Sn<sub>4</sub>GePb<sub>3</sub> (No. 25) by r²SCAN+SOC → average volume per atom 36.0 Å^3/atom